Computed values

Calculations on the reaction O-SiH(NMe2)(OH)* + H2O → O-SiH(OH)2* + HNMe2 (co-reactant's ligand exchange; following O-H* + SiH(NMe2)3 → O-SiH(NMe2)2* + HNMe2 and then O-SiH(NMe2)2* + H2O → O-SiH(NMe2)(OH)* + HNMe2; the grafted Si is bonded to one O of the surface) on (101)-oriented alpha-cristobalite SiO2 with a silanol number of 4.9 OH/nm2 (all single silanols) (1.63 nm² cell) with r2SCAN+rVV10 yield a ZPE(TS) − ZPE(adsorbed reactants) of 0.05 eV, a ZPE correction to the TS energy (relative to separated reactants) of 0.15 eV, a ZPE correction to the pre-reaction adsorption energy of 0.11 eV and a ZPE(separated products) − ZPE(separated reactants) of 0.07 eV.